First-principles data

interstitial H near the interface of Al2O3 on cation-terminated In0.5Ga0.5As(001) (0.4 Å into the amorphous Al2O3 from interface 1, the upper cation-terminated (001) face of In0.5Ga0.5As against Al2O3, bonded to 1 O at charge +1, bonded to 1 In at charge -1) was studied in HISS (remark: one site in one model; one charge is only metastable; the H stays a proton, with its electrons on the stack's own atoms; a charge may be bound only by the small cell; the same calculation in HSE06 missed its lab check), where its thermodynamic charge transition level ε(+1/0) referenced to the In₀.₅Ga₀.₅As valence band maximum equals 1.81 eV.